Computed values

We ran r²SCAN on Zr2Ru3Sb2 (R3m) and found that its electronic permittivity is 23.7, its ionic permittivity is 20.7, its refractive index is 4.86, its birefringence is 0.077, its reflectance below the gap is 0.434 and its electronic polarisability is 27.1 Å³ per formula unit.

We ran HSE on U(C2O4)2·2H2O (C2/c) and found that its electronic permittivity is 2.86, its refractive index is 1.69, its birefringence is 0.209, its reflectance below the gap is 0.066 and its electronic polarisability is 18.4 Å³ per formula unit.